Simulation summary

EuAg₄Sn (F4̄3m, No. 216); r2SCAN; net spin moment: 1.2 μB per atom